crystal  space group  system  method  remark  result
wet chemical oxidation of the Ga-N bond in GaN (cluster model GaCl2(H2O)-NH2) by aqueous H2O2  -  explicit solvation by 3 extra waters, 1 molar etchant, oxidation in more than one elementary step  LC-ωPBE-D3(BJ)/SMD//B3LYP-D4  this method missed its lab check; includes the metal's uptake of water; the metal may hold too few waters  Gibbs energy of the reactant complex relative to the separated reactants (25 °C) 19.2 kJ/mol; Gibbs energy of the first transition state relative to the separated reactants (Ga-O forms and 3 H transfers, 25 °C) 65.4 kJ/mol; Gibbs energy of the intermediate relative to the separated reactants (with the bond whole and a new group other than water on the metal, 25 °C) 28.3 kJ/mol; Gibbs energy of the second transition state relative to the separated reactants (Ga-O forms, N-O forms, Ga-N breaks and O-O breaks, 25 °C) 194.1 kJ/mol; Gibbs energy of the product complex relative to the separated reactants (25 °C) -79.0 kJ/mol
the gas-phase reaction TaI5 + SiH4 → TaHI4 + SiH3I  -  -  CCSD(T)//PBE0-D3(BJ)  not checked against measurements  reaction enthalpy at 298 K 31.4 kJ/mol
YAl3N4  Cm  Mo on Y's site, an ordered alloy  hybrid DFT (HSE06)  less sure for a partly filled d or f shell; a charge may not be stable; the host's gap may be too narrow  transition level above valence band (0/-1) 3.70 eV; transition level below conduction band (0/-1) 0.04 eV
beta-Si3N4  -  oxygen–phosphorus defect pair (O_{i}–P_{Si}), charge 0, spin 1/2, about Cs symmetry, nucleus: P with 1 O at 1.49 Å and 3 N at 1.66 to 1.69 Å, part of the defect, 3.0 Å from the atom with the most spin  hybrid DFT (HSE06)  the isotropic part lacks core polarization  principal ³¹P hyperfine value (smallest in size) 0.81 MHz; principal ³¹P hyperfine value (middle in size) -1.60 MHz; principal ³¹P hyperfine value (largest in size) -1.98 MHz